ωB97X-D3(BJ) run on gaseous PH2(SiH3)⁺, doublet, cation of: (silyl)phosphine finished: E_ZPE = 1.138 eV, lowest harmonic wavenumber ν̃_min = 113 1/cm, max. harmonic vib. freq. = 2560 1/cm
ωB97X-D3(BJ) run on gaseous SiMe2(NH2)2, name: diaminodimethylsilane finished: E_ZPE = 3.443 eV
ωB97X-D3(BJ) run on gaseous NCl3⁺, doublet, cation of: nitrogen trichloride finished: E_ZPE = 0.198 eV
ωB97X-D3(BJ) run on gaseous BMe2(iPr), name: isopropyldimethylborane finished: E_ZPE = 4.668 eV
ωB97X-D3(BJ) run on gaseous LuO, name: lutetium monoxide finished: E_ZPE = 0.054 eV, ω_harm = 879 1/cm
ωB97X-D3(BJ) run on gaseous C5F12, name: perfluoropentane finished: E_ZPE = 1.838 eV
ωB97X-D3(BJ) run on gaseous CFBr3, name: tribromofluoromethane finished: E_ZPE = 0.266 eV, lowest harmonic wavenumber ν̃_min = 153 1/cm, max. harmonic vib. freq. = 1112 1/cm
ωB97X-D3(BJ) run on gaseous Co(CO), name: carbonylcobalt finished: E_ZPE = 0.205 eV